Calculations on [Ce(C2O4)2(OH)(H2O)2]²⁻ in aqueous solution (distorted capped trigonal prismatic, doublet, ligand bound by 4 carboxyl O; ligand, in any protonation state: oxalate) with ωB97M-V/SMD//B3LYP-D4 with no outer waters yield a lowest Wiberg bond order from Ce to the ligand's carboxyl O of 0.39, a highest Wiberg bond order from Ce to the ligand's carboxyl O of 0.41, a Wiberg bond order from Ce to hydroxide of 0.66, a lowest Wiberg bond order from Ce to water of 0.15 and a highest Wiberg bond order from Ce to water of 0.25.